Calculated properties

According to PBE-D4, GME-SiO2 (250 K, 2.5 bar) (binary CF4/N2, y_CF4 = 10%) has a selectivity coefficient of 7.15. At the PBE-D4 level, AlPO4 (framework type CAN) at T = 330 K and p = 1.7 bar (krypton gas containing 20% xenon) shows a selectivity coefficient of 23.6.